Within r2SCAN, U2W3Si4 [P21/c] is found to have a mass per unit volume of 12.55 g/cm^3, a decomposition energy ΔE_d (compound minus competing phases) of -43 meV per atom, a cohesion energy of 6.29 eV per atom and an electronic density of states at the Fermi level N(E_F) of 0.67 per eV per atom.

RbVB₂O₆ [Pmn2₁, no. 31] was studied in r2SCAN, where its mass per unit volume equals 3.17 g/cm^3 and its cohesion energy equals 6.02 eV per atom.

Sc₃Ni₅ [Cmmm, no. 65] was studied in r2SCAN, where its mass per unit volume equals 6.34 g/cm^3, its decomposition energy ΔE_d (compound minus competing phases) equals 122 meV per atom, its cohesion energy equals 4.78 eV per atom and its electronic density of states at the Fermi level N(E_F) equals 0.52 per eV per atom.

Within PBE, B2 LuIr [Pm-3m, no. 221] is found to have a mass per unit volume of 16.08 g/cm^3, a cohesion energy of 6.64 eV per atom and an electronic density of states at the Fermi level N(E_F) of 0.36 per eV per atom.

Within r2SCAN, YBi₃(AsO₄)₄ [P-4, no. 81] is found to have a mass per unit volume of 7.09 g/cm^3, a decomposition energy ΔE_d (compound minus competing phases) of 4 meV per atom and a cohesion energy of 4.55 eV per atom.

Within r2SCAN+rVV10, KZnP [P6₃/mmc, no. 194] is found to have a mass per unit volume of 3.16 g/cm^3, a decomposition energy ΔE_d (compound minus competing phases) of -103 meV per atom and a cohesion energy of 2.63 eV per atom.

Within r2SCAN, AcPt₂Sn₂ [C2/m, no. 12] (without spin polarization) is found to have a mass per unit volume of 11.99 g/cm^3, a cohesion energy of 5.23 eV per atom and an electronic density of states at the Fermi level N(E_F) of 0.502 per eV per atom.

OsPt₃B [P-3m1, no. 164] was studied in r2SCAN, where its mass per unit volume equals 19.57 g/cm^3, its cohesion energy equals 6.36 eV per atom and its electronic density of states at the Fermi level N(E_F) equals 1.188 per eV per atom.

monoclinic GaAlO3 [C2/m] was studied in r2SCAN, where its mass per unit volume equals 4.89 g/cm^3, its decomposition energy ΔE_d (compound minus competing phases) equals 2 meV per atom and its cohesion energy equals 5.69 eV per atom.

CoO2H [R-3m] was studied in r2SCAN+rVV10, where its mass per unit volume equals 5.08 g/cm^3, its decomposition energy ΔE_d (compound minus competing phases) equals -21 meV per atom and its cohesion energy equals 4.54 eV per atom. Experiment gives CoO2H (R-3m) a density of 4.72 g/cm³.

Within r2SCAN, MnGa4 [Im-3m] is found to have a mass per unit volume of 6.42 g/cm^3, a decomposition energy ΔE_d (compound minus competing phases) of -36 meV per atom, a cohesion energy of 3.06 eV per atom and an electronic density of states at the Fermi level N(E_F) of 0.22 per eV per atom.

Within r2SCAN, MoIrPd [P-3m1, no. 164] is found to have a mass per unit volume of 14.74 g/cm^3, a decomposition energy ΔE_d (compound minus competing phases) of 130 meV per atom, a cohesion energy of 5.74 eV per atom and an electronic density of states at the Fermi level N(E_F) of 0.85 per eV per atom.